Calculations on a surface O atom (bonded to Si, and to Al of the adsorbate; 0.3 Å below the adsorbate-free surface's top heavy atom) beside the adsorbed product of the step O-AlMe2* + N2O → O-AlMe(OMe)* + N2 (earlier: AlMe3 monomer binds at O-H and loses Me as CH4) on (101) face of alpha-cristobalite SiO2 carrying 4.9 hydroxyls per square nanometre as single silanols (surface coverage 0.61 nm⁻²) with PBEsol ΔSCF on r²SCAN+rVV10 geometries (remark: its lab check passed, but had no case like this; the product may have lower forms) yield a core-level O 1s binding energy (from the vacuum level of the adsorbate-free surface, calibrated to one measured line) of 536.81 eV and a core-level O 1s binding-energy shift (relative to the substrate's own line) of -1.13 eV.
Calculations on a surface O atom (bonded to 3 Zn; 2.8 Å below the adsorbate-free surface's top heavy atom; one of 2 alike) beside reacted SiHCl3 (split into Cl2HSi (on O) and Cl (on Zn)) on ZnO(10-10) (wurtzite), fluorinated, 11.9 F per square nanometre (surface coverage 0.75 nm⁻²) with HSE06 ΔSCF on r²SCAN+rVV10 geometries (remark: its lab check passed, but had no case like this; the surface is metastable, as it has a lower form; other products may be lower) yield a core-level O 1s binding energy (from the vacuum level of the adsorbate-free surface, calibrated to one measured line) of 536.29 eV and a core-level O 1s binding-energy shift (relative to the substrate's own line) of -0.96 eV.
Calculations on an O atom (bonded to Ru; accepting an H bond from O) of intact adsorbed RuO4 on hydroxylated monoclinic HfO2(-111), with 2.3 terminal OH, 2.3 bridging OH and 2.3 H2O per nm² (coverage 0.76 per nm²) with r²SCAN ΔSCF on r²SCAN+rVV10 geometries (remark: its lab check passed, but had no case like this; a bond of the surface opens; less sure, as electrons probably drifted into a level that the hole pulls down) yield a core-level O 1s binding energy (from the vacuum level of the adsorbate-free surface, calibrated to one measured line) of 535.39 eV, a core-level O 1s binding-energy shift (relative to the substrate's own line) of 0.66 eV and a final-state (screening) part of the O 1s shift (relative to the substrate's own line) of -1.21 eV.
Calculations on a surface O atom (bonded to H and 2 Al; donating an H bond to O; 1.3 Å below the adsorbate-free surface's top heavy atom) beside reacted acetylacetone (enol) (split into C5H7O2 (on Al) and H (on O)) on clean amorphous Al2O3 (surface coverage 0.90 nm⁻²) with HSE06 ΔSCF on r²SCAN+rVV10 geometries (remark: one small patch, and a learned potential made the glass; other products may be lower) yield a core-level O 1s binding energy (from the vacuum level of the adsorbate-free surface, calibrated to one measured line) of 538.67 eV and a core-level O 1s binding-energy shift (relative to the substrate's own line) of 1.84 eV.
With HSE06 ΔSCF on r²SCAN+rVV10 geometries, we obtain for a surface O atom (bonded to 2 Zr, and to Ti of the adsorbate; 0.1 Å above the adsorbate-free surface's top heavy atom) beside intact adsorbed TiCl4 on clean m-ZrO2(-111) (surface coverage 0.75 nm⁻²) (remark: its lab check passed, but had no case like this) a core-level O 1s binding energy (from the vacuum level of the adsorbate-free surface, calibrated to one measured line) of 536.08 eV and a core-level O 1s binding-energy shift (relative to the substrate's own line) of 0.90 eV.